{"compound": "Fe3Pt6Ni2Ag", "space_group": "C2/m", "method": "MACE-MPA-0 (machine-learned potential)", "transverse speed of sound in a polycrystal [km/s]": 2.352, "elastic Debye temperature [K]": 323.2}
{"compound": "Zn3MgCd4Se3Te5", "space_group": "Pm", "method": "PET-OMat-S (machine-learned potential)", "transverse speed of sound in a polycrystal [km/s]": 1.804, "elastic Debye temperature [K]": 191.6}
{"compound": "Cs2AgInClF5", "space_group": "I4mm", "method": "PET-MAD-S 1.6 (machine-learned potential)", "transverse speed of sound in a polycrystal [km/s]": 1.669, "elastic Debye temperature [K]": 202.5}
{"compound": "HgZn3Cd6Se2Te8", "space_group": "C2", "method": "Stillinger-Weber (force field)", "transverse speed of sound in a polycrystal [km/s]": 1.863, "elastic Debye temperature [K]": 197.6}